Calculated properties

At the RPBE on r2SCAN geometries level, substitutional V on the Ru site at the [001](110) unstable stacking fault in RuAl (space group No. 221) (remark: not checked against measurements; the guest's magnetic state differs between sites; the straight path's top, though a path that relaxes sideways is lower) shows a segregation energy at the site closest to the fault plane (negative = bound) of -0.142 eV.
At the HSE06 on r2SCAN geometries level, substitutional S solute on the Si site at a coherent (111) twin boundary in SiC (space group No. 216) (ortho-twin, in the 0 charge state) (remark: not checked against measurements; a lower structure may be missing) shows a segregation energy at the site closest to the fault plane (negative = bound) of 0.069 eV and an E_seg at the most stable site near the fault, negative for binding of 0.002 eV.